Computed values

We ran G0W0@r2SCAN on In4Te3 in Pnnm and found that its electron complexity factor (G0W0) is 1.6, its m_e* (G0W0, lightest direction) is 0.16 m_0, its electron effective mass m* from one-shot GW along the axis of largest mass is 0.20 m_0, its assured Fermi surface complexity factor for electrons from G0W0 is 1.6 and its assured electron density-of-states effective mass (G0W0) is 0.23 m_0.
When Ag2 As1 K1 O4 in I-42m, No. 121 is calculated with G0W0@r2SCAN, the electron complexity factor (G0W0) is 0.9, the m_e* (G0W0, lightest direction) is 0.29 m_0, the electron effective mass m* from one-shot GW along the axis of largest mass is 0.36 m_0, the assured Fermi surface complexity factor for electrons from G0W0 is 0.9 and the assured electron density-of-states effective mass (G0W0) is 0.30 m_0.